Simulation summary

* Hf$_2$TiC$_3$ (010) surface (Cmmm), 13.5 Å thick layer: r2SCAN+rVV10 electronic DOS in a window of about ±0.2 eV centered on the Fermi energy 0.147 states/eV per atom
* GaAlN2 (Cm), (010) surface, 7.9 Å film: PBEsol (remark: doubtful: it includes the strain energy of another functional's geometry) surface energy γ 2.17 J m-2
* La3Y3TaNbO14 (P1): r2SCAN average distance from Nb to its 6 nearest neighbors 1.989 Å
* Y$_3$In$_2$Al$_2$GaN$_8$ (Cm): PBEsol a 21.09 Å, b-axis lattice constant 3.214 Å, c-axis lattice parameter 5.656 Å